First-principles data

## gas-phase reaction WOF4(OH2) → WOF4 + H2O
a collision-limit estimate on r2SCAN-D4//PBE0-D3(BJ) results
remark: not checked against measurements
log10 of an upper bound on the high-pressure rate constant in s⁻¹ (200 °C): 8.7
log10 of an upper bound on the high-pressure rate constant in s⁻¹ (300 °C): 10.0
log10 of an upper bound on the high-pressure rate constant in s⁻¹ (400 °C): 10.9